DFT results

At the optB88-vdW//rev-vdW-DF2 level, C–H bond scission in C5H6* to give C5H5* and H* on Ir(100) (remark: the same calculation in rev-vdW-DF2 missed its lab check) shows an Ea from the adsorbed reactant of 0.40 eV and an ETS − E(gas-phase reactant) of -2.51 eV.
According to optB88-vdW//rev-vdW-DF2, CH3OH* → CH3O* + H* on Rh(211) at a MeCp precoverage of 1.7 nm⁻² (1.78 nm² cell) (remark: the same calculation in rev-vdW-DF2 missed its lab check on clean surfaces' barriers; the layer has a lower arrangement that the search missed) has an Ea from the adsorbed reactant of 0.64 eV and a reverse reaction barrier with respect to separately adsorbed products of 1.12 eV.
At the rev-vdW-DF2 level, the dissociation of adsorbed SiH3Cl into adsorbed SiH3 and Cl on the Br-covered, Si-terminated Mo3Si(110) surface (7.4 Br nm⁻²) (1.35 nm² cell) (remark: this method missed its lab check on clean surfaces' barriers; the layer rearranges into a higher form than its reference, and a lower one may exist) shows an Ea from the adsorbed reactant of 1.22 eV and an ETS − E(gas-phase reactant) of 0.96 eV.
At the RPBE//rev-vdW-DF2 level, the reaction Si2H6* → 2 SiH3* on Si-terminated C54-TiSi2(111) precovered with 1.7 C6H6 per nm² (1.82 nm² cell) (remark: an adsorbed state may be short-lived; it may split as it lands; the saddle is mainly another motion than the bond's breaking; further bonds break past the saddle; the reactant is unbound in this method, so this means little) shows an Ea from the adsorbed reactant of 0.39 eV.